formula; symmetry; case; functional; remark; result; lab value
C40 TiSi2; P6222; -; DFT (r2SCAN); -; phonon-limited resistivity at 300 K 14.0 μΩ cm; TiSi2 (ε): resistivity = 18 μΩ cm (293 K)
MnZnLa2O6; No. 12; -; r²SCAN+U and HSE06; -; static dielectric constant 26.7; -
Mo2AlCsO8; No. 164; free carriers (electrons); HSE06+SOC; -; "Seebeck coefficient at 600 K (doping 1e+18 per cm³) -810 μV/K; Seebeck coefficient at 600 K (doping 1e+19 per cm³) -612 μV/K; Seebeck coefficient at 600 K (doping 1e+20 per cm³) -413 μV/K; Seebeck coefficient at 600 K (doping 1e+21 per cm³) -216 μV/K"; -
Bi2CaBa2; No. 36; -; r²SCAN+rVV10; -; "rms displacement at 298 K (Ba, a) 0.125 Å; rms displacement at 298 K (Ba, b) 0.140 Å; rms displacement at 298 K (Ba, c) 0.150 Å; rms displacement at 298 K (Ca, a) 0.114 Å; rms displacement at 298 K (Ca, b) 0.124 Å; rms displacement at 298 K (Ca, c) 0.139 Å"; -
NaH2PO4·2H2O; No. 19; -; DFT (r2SCAN); -; "largest shear thickness coupling k2 0.3 %; largest clamped film e31f 0.07 C/m²; largest harvesting figure 0.1 GPa"; -
SrScIrO6; P312; -; DFT (r2SCAN); -; "rms displacement along one axis at 298 K (Sr) 0.097 Å; rms displacement along one axis at 298 K (Sc) 0.093 Å; rms displacement along one axis at 298 K (Ir) 0.078 Å; rms displacement along one axis at 298 K (O) 0.105 Å"; -
Ta12O29; No. 12; -; DFT (r2SCAN); without LO-TO splitting; highest zone-center phonon frequency 1027 cm-1; -
SnS; No. 63; hole transport; HSE06+SOC; -; "Seebeck coefficient at 300 K (doping 1e+18 per cm³) 600 μV/K; Seebeck coefficient at 300 K (doping 1e+19 per cm³) 402 μV/K; Seebeck coefficient at 300 K (doping 1e+20 per cm³) 205 μV/K; Seebeck coefficient at 300 K (doping 1e+21 per cm³) 47 μV/K"; -